DFT results

ordered Sn$_{2}$SbTe$_{0.5}$Se$_{0.5}$ (space group Fmm2) / r2SCAN+rVV10 / absorption of a small sphere in water (400 to 700 nm) 10 μm²/μm³ / absorption of a small sphere in water (700 to 1350 nm) 2.8 μm²/μm³
Cu$_{3}$P$_{4}$S$_{3}$Br$_{3}$ (space group Pnma) / r2SCAN shifted to the HSE06 gap / calculated onset above band gap 0.35 eV / onset of direct absorption at 10 per μm 3.60 eV / direct absorption at 589 nm 0.00 per μm / efficiency of an ideal solar cell 0.5 μm thick by direct absorption 4.2 %
Y$_{3}$SeBr$_{7}$ (space group P3m1) / r2SCAN+rVV10 shifted to the HSE06 gap / refractive index at 589 nm (across c) 2.04 / refractive index at 589 nm (along c) 1.97
BiY$_{5}$Te$_{4}$ (space group I4/mmm) / r2SCAN+rVV10 / wavelength (dip in reflectance) 530 nm / reflectance (dip in reflectance) 19 %